Simulation summary

monoclinic Ga2O3, Ag on the Ga site, Ga sublattice position coordinated by 6 O atoms, mean separation 2.00 Å, total spin magnetization 1 μB (charge state +1), 2 μB (charge state 0)
functional: HSE
donor level (+/0) above Ev: 1.05 eV
donor level (+/0) below Ec: 3.16 eV

cubic BN, B-site vacancy neighboring H at an interstitial site, lowest-energy structure taken separately for each charge
functional: r²SCAN
remark: not checked against measurements
acceptor level (0/-) above Ev: 1.39 eV
pressure coefficient of the (0/-1) charge transition level with respect to the valence band edge: 0 meV/GPa
linear pressure coefficient of E_CBM − ε(0/-1): 3 meV/GPa

GaAs, B on the Ga site neighboring O on the As site, lowest-energy structure taken separately for each charge
functional: HSE
transition level (+/-) above Ev: 0.71 eV
pressure coefficient of the (+1/-1) charge transition level with respect to the valence band edge: -63 meV/GPa
linear pressure coefficient of E_CBM − ε(+1/-1): 181 meV/GPa

anatase TiO2, Mo at an interstitial site
functional: G₀W₀@r2SCAN + r2SCAN relaxation energies
remark: a lower state may be missing; less sure for a partly filled d or f shell; an unsure finite-size correction; the host's gap is unsure; not converged with the cell's size; not checked against measurements
transition level (6+/5+) above Ev: 1.63 eV